First-principles data

crystal & theory & remark & result \\
\hline
Pm-3m RuAl(111) on P-3m1 ZrS2(0001) & r2SCAN+rVV10 with HSE06 band edges & this method failed a lab check: a barrier's change between two metals on one substrate & electron barrier 0.25 eV; hole barrier 1.43 eV \\
InGaSb2 (100) [zincblende (110)] on top of AgI (110) & r2SCAN+rVV10 & - & work of separation 0.69 J/m²; shortest distance across 2.67 Å; interface dipole -0.48 eV \\
AlAs (111)A on top of Ag2BaGeS4 (100) & r2SCAN+rVV10 & - & work of separation 0.88 J/m²; shortest distance across 2.29 Å; interface dipole 0.39 eV \\
Zr/H-terminated diamond (001) interface & r2SCAN with HSE06 band edges & this method failed its lab check & electron barrier 4.06 eV; hole barrier 1.24 eV \\